r2SCAN+D3(BJ) run on Si4GeC3 in P-43m, No. 215, +1.6% equibiaxial strain in (001) finished: volume per atom = 12.8 Å3/atom